When the gas-phase ligand exchange WF6 + Ga(CH3)3 → W(CH3)F5 + Ga(CH3)2F is calculated with r2SCAN-D4//ωB97X-D3(BJ) (remark: not checked against measurements), the reaction enthalpy at 298 K is 48.3 kJ/mol.
When the gas-phase formation of WO(CH3)2Cl2 and Al(CH3)2Cl from WO(CH3)Cl3 and Al(CH3)3 via ligand exchange is calculated with ωB97M-V//ωB97X-D3(BJ) (remark: not checked against measurements), the reaction enthalpy at 298 K is -64.0 kJ/mol, the Gibbs energy of reaction at 100 °C and 1 bar is -64.8 kJ/mol, the Gibbs energy of reaction at 200 °C and 1 bar is -65.2 kJ/mol, the Gibbs energy of reaction at 300 °C and 1 bar is -65.7 kJ/mol and the Gibbs energy of reaction at 400 °C and 1 bar is -66.1 kJ/mol.
When the gas-phase protolysis HfF4 + H2O2 → Hf(OOH)F3 + HF is calculated with CCSD(T)//ωB97X-D3(BJ) (remark: the same calculation in ωB97M-V missed its lab check on transition metals' reaction enthalpies), the reaction enthalpy at 298 K is 19.4 kJ/mol.
When the gas-phase formation of WH2(O)F2 and SiH3F from WH(O)F3 and SiH4 via ligand exchange is calculated with CCSD(T)//ωB97X-D3(BJ) (remark: not checked against measurements), the reaction enthalpy at 298 K is -13.3 kJ/mol.
When the gas-phase oxidative addition Ir(EtCp)(CO) + Si2H6 → Ir(EtCp)(SiH3)2(CO) is calculated with PW6B95-D3(BJ)//ωB97X-D3(BJ) (remark: the same calculation in ωB97M-V missed its lab check on transition metals' reaction enthalpies; strong spin-orbit coupling is left out), the reaction enthalpy at 298 K is -343.0 kJ/mol.
When the homogeneous gas-phase ligand metathesis MoF5 + SiH3N(CH3)2 → Mo(N(CH3)2)F4 + SiH3F is calculated with PW6B95-D3(BJ)//ωB97X-D3(BJ) (remark: not checked against measurements), the reaction enthalpy at 298 K is -135.5 kJ/mol.
When the gas-phase protolysis RuCl2(CO)3 + HI → RuClI(CO)3 + HCl is calculated with PW6B95-D3(BJ)//ωB97X-D3(BJ) (remark: the same calculation in ωB97M-V missed its lab check on transition metals' reaction enthalpies), the reaction enthalpy at 298 K is -36.1 kJ/mol.
When the abstraction reaction Ru(cymene)(chd) + CH3 -> Ru(cyclo[C(CH(CH2)(CH3))CHCHC(CH3)CHCH])(chd) + CH4 (gas phase) (chd: 1,3-cyclohexadiene, cymene: p-cymene) is calculated with ωB97M-V//ωB97X-D3(BJ) (remark: this method missed its lab check on transition metals' reaction enthalpies), the reaction enthalpy at 298 K is -15.4 kJ/mol, the Gibbs energy of reaction at 100 °C and 1 bar is -15.5 kJ/mol, the Gibbs energy of reaction at 200 °C and 1 bar is -15.5 kJ/mol, the Gibbs energy of reaction at 300 °C and 1 bar is -15.4 kJ/mol and the Gibbs energy of reaction at 400 °C and 1 bar is -15.4 kJ/mol.
When the Sn(CH2)(CH3)3 + NH3 abstraction channel of the gas-phase Sn(CH3)4 + NH2 reaction is calculated with PW6B95-D3(BJ)//ωB97X-D3(BJ), the reaction enthalpy at 298 K is -17.0 kJ/mol.
We ran ωB97M-V//ωB97X-D3(BJ) on the protonolysis reaction MoO2BrI(g) + HI(g) → MoO2I2(g) + HBr(g) (remark: this method missed its lab check on transition metals' reaction enthalpies) and found that its reaction enthalpy at 298 K is 5.8 kJ/mol, its Gibbs energy of reaction at 100 °C and 1 bar is 8.3 kJ/mol, its Gibbs energy of reaction at 200 °C and 1 bar is 9.0 kJ/mol, its Gibbs energy of reaction at 300 °C and 1 bar is 9.7 kJ/mol and its Gibbs energy of reaction at 400 °C and 1 bar is 10.4 kJ/mol.
We ran PBE0-D3(BJ)//ωB97X-D3(BJ) on the gas-phase abstraction Rh(EtCp)(CO)2 + Cl → Rh(cyclo[C(CH2CH2)CHCHCHCH])(CO)2 + HCl (remark: the same calculation in ωB97M-V missed its lab check on transition metals' reaction enthalpies) and found that its reaction enthalpy at 298 K is -13.9 kJ/mol.
When the gas-phase abstraction Rh(CH3NC(CH3)NCH3)(CO)2 + CH3 → Rh(CH3NC(CH3)NCH2)(CO)2 + CH4 (Me-amd: N,N'-dimethylacetamidinate) is calculated with r2SCAN-D4//ωB97X-D3(BJ) (remark: the same calculation in ωB97M-V missed its lab check on transition metals' reaction enthalpies), the reaction enthalpy at 298 K is -80.9 kJ/mol.
When the gas-phase ligand exchange PtH(MeCp)(CH3)2 + BH3 → PtH2(MeCp)(CH3) + BH2CH3 is calculated with PW6B95-D3(BJ)//ωB97X-D3(BJ) (remark: not checked against measurements), the reaction enthalpy at 298 K is -77.1 kJ/mol.
When the protonolysis reaction Ta(CH3)2Cl2I(g) + HI(g) → Ta(CH3)Cl2I2(g) + CH4(g) is calculated with PBE0-D3(BJ)//ωB97X-D3(BJ) (remark: the same calculation in ωB97M-V missed its lab check on transition metals' reaction enthalpies), the reaction enthalpy at 298 K is -129.8 kJ/mol.
When the protonolysis reaction MoHF5(g) + H2(g) → MoH2F4(g) + HF(g) is calculated with CCSD(T)//ωB97X-D3(BJ) (remark: the same calculation in ωB97M-V missed its lab check on transition metals' reaction enthalpies; a species has a lower, rearranged form), the reaction enthalpy at 298 K is 30.8 kJ/mol.
When the gas-phase addition pathway from MoO2Cl2 + H2S to MoO(OH)(SH)Cl2 is calculated with PBE0-D3(BJ)//ωB97X-D3(BJ) (remark: not checked against measurements), the reaction enthalpy at 298 K is 10.5 kJ/mol.
When the gas-phase formation of YHCl2 and SiCl(CH3)3 from YCl3 and SiH(CH3)3 via ligand exchange is calculated with PBE0-D3(BJ)//ωB97X-D3(BJ) (remark: not checked against measurements), the reaction enthalpy at 298 K is 117.3 kJ/mol.
When the gas-phase reaction of Rh(CH2CHCH2)(CO) with SiH2Cl2 giving the oxidative-addition product Rh(CH2CHCH2)(SiH2Cl)Cl(CO) is calculated with CCSD(T)//ωB97X-D3(BJ) (remark: the same calculation in ωB97M-V missed its lab check on transition metals' reaction enthalpies; an atom bridges the metal and another atom in the product), the reaction enthalpy at 298 K is -107.0 kJ/mol.
When the gas-phase ligand exchange B(CH3)3 + Si(CH3)3(N(CH3)2) → B(CH3)2(N(CH3)2) + Si(CH3)4 is calculated with r2SCAN-D4//ωB97X-D3(BJ) (remark: not checked against measurements), the reaction enthalpy at 298 K is -72.9 kJ/mol.
When the gas-phase ligand exchange Ti(CH3)Cl3 + SiCl4 → TiCl4 + SiCl3CH3 is calculated with ωB97M-V//ωB97X-D3(BJ) (remark: not checked against measurements), the reaction enthalpy at 298 K is -78.1 kJ/mol, the Gibbs energy of reaction at 100 °C and 1 bar is -76.4 kJ/mol, the Gibbs energy of reaction at 200 °C and 1 bar is -75.8 kJ/mol, the Gibbs energy of reaction at 300 °C and 1 bar is -75.1 kJ/mol and the Gibbs energy of reaction at 400 °C and 1 bar is -74.4 kJ/mol.
When the protonolysis reaction WCl5(g) + CH3CH2OH(g) → W(CH3CH2O)Cl4(g) + HCl(g) is calculated with PBE0-D3(BJ)//ωB97X-D3(BJ) (remark: the same calculation in ωB97M-V missed its lab check on transition metals' reaction enthalpies; strong spin-orbit coupling is left out), the reaction enthalpy at 298 K is -45.3 kJ/mol.
When the gas-phase insertion MoO2Cl2 + GeH2 → MoO2(GeH2Cl)Cl is calculated with r2SCAN-D4//ωB97X-D3(BJ) (remark: the same calculation in ωB97M-V missed its lab check on transition metals' reaction enthalpies), the reaction enthalpy at 298 K is -138.4 kJ/mol.
We ran PBE0-D3(BJ)//ωB97X-D3(BJ) on the gas-phase abstraction Ru(MeCp)2 + CH3 → Ru(cyclo[C(CH2)CHCHCHCH])(MeCp) + CH4 (remark: the same calculation in ωB97M-V missed its lab check on transition metals' reaction enthalpies) and found that its reaction enthalpy at 298 K is -52.2 kJ/mol.
When the gas-phase oxidative addition Rh(MeCp) + PH3 → RhH(MeCp)(PH2) is calculated with r2SCAN-D4//ωB97X-D3(BJ) (remark: the same calculation in ωB97M-V missed its lab check on transition metals' reaction enthalpies), the reaction enthalpy at 298 K is -238.7 kJ/mol.
When the gas-phase silylation Ir(hfac)(CO)2 + Si2H6 → Ir(SiH3)(CO)2 + SiH3OC(CF3)(CHC(CF3)(O)) (hfac: hexafluoroacetylacetonate) is calculated with ωB97M-V//ωB97X-D3(BJ) (remark: not checked against measurements), the reaction enthalpy at 298 K is 77.7 kJ/mol, the Gibbs energy of reaction at 100 °C and 1 bar is 59.9 kJ/mol, the Gibbs energy of reaction at 200 °C and 1 bar is 55.6 kJ/mol, the Gibbs energy of reaction at 300 °C and 1 bar is 51.3 kJ/mol and the Gibbs energy of reaction at 400 °C and 1 bar is 47.1 kJ/mol.
We ran PBE0-D3(BJ)//ωB97X-D3(BJ) on the gas-phase ligand exchange Rh(EtCp)(cod) + Al(CH3)3 → Rh(CH3)(cod) + Al(EtCp)(CH3)2 (cod: 1,5-cyclooctadiene) (remark: not checked against measurements) and found that its reaction enthalpy at 298 K is 150.5 kJ/mol.
We ran PW6B95-D3(BJ)//ωB97X-D3(BJ) on the gas-phase oxidative addition IrCl3 + CH3CH2I → Ir(C2H5)Cl3I (remark: the same calculation in ωB97M-V missed its lab check on transition metals' reaction enthalpies; strong spin-orbit coupling is left out; the path may end in a higher isomer of the product) and found that its reaction enthalpy at 298 K is -90.1 kJ/mol.
We ran ωB97M-V//ωB97X-D3(BJ) on the gas-phase ligand exchange Nb(CH3)2Cl3 + Al(CH3)3 → Nb(CH3)3Cl2 + Al(CH3)2Cl (remark: not checked against measurements) and found that its reaction enthalpy at 298 K is -25.5 kJ/mol, its Gibbs energy of reaction at 100 °C and 1 bar is -27.0 kJ/mol, its Gibbs energy of reaction at 200 °C and 1 bar is -27.0 kJ/mol, its Gibbs energy of reaction at 300 °C and 1 bar is -27.0 kJ/mol and its Gibbs energy of reaction at 400 °C and 1 bar is -26.9 kJ/mol.
When the gas-phase formation of ScHCl2 and GeH3Cl from ScCl3 and GeH4 via ligand exchange is calculated with CCSD(T)//ωB97X-D3(BJ) (remark: not checked against measurements), the reaction enthalpy at 298 K is 161.3 kJ/mol.